First-principles data

Task: estimate the TASK result for TeSO6 [No. 148].
Answer: hole eff. mass (directional harmonic avg.) 2.375 m_e

Q: What does GGA-PBEsol give for HfRhBi [F-43m]?
A: The hole eff. mass (directional harmonic avg.) is 0.211 m_e, the polycrystalline shear modulus in the Voigt-Reuss-Hill approximation is 55.96 GPa, the Young's modulus (Voigt–Reuss–Hill average) is 148.2 GPa, the elastic stiffness coefficient c11 is 216.1 GPa and the elastic stiffness coefficient c12 is 101.9 GPa.

Task: estimate the r²SCAN result for ordered Hg0.375Zn0.625S0.875Se0.125 [No. 156].
Answer: hole eff. mass (directional harmonic avg.) 0.385 m_e

Task: estimate the TASK result for ScYSe3 [No. 11].
Answer: hole eff. mass (directional harmonic avg.) 0.698 m_e

Task: estimate the HISS result for ordered MgSe0.4Te0.6 [No. 119] (remark: doubtful).
Answer: hole eff. mass (directional harmonic avg.) 0.570 m_e

Task: estimate the HSE result for KGaGeSeS3 [No. 1].
Answer: hole eff. mass (directional harmonic avg.) 2.067 m_e, polycrystalline shear modulus in the Voigt-Reuss-Hill approximation 13.18 GPa, Young's modulus (Voigt–Reuss–Hill average) 33.30 GPa, largest normal-mode wavenumber at the simulation cell's Brillouin-zone center 393.6 cm⁻¹, mixing energy relative to KGaGeS4 and KGaGeSe4 in the I-4 structure 2.849 meV atom⁻¹ and Voigt-Reuss-Hill Poisson ratio ν_VRH 0.264

Q: What does r²SCAN give for AgAlSiSe4 [No. 82]?
A: The hole eff. mass (directional harmonic avg.) is 0.921 m_e.

Q: What does r²SCAN give for Sc2InAlGa2N6 [No. 6] (remark: doubtful)?
A: The hole eff. mass (directional harmonic avg.) is 0.700 m_e.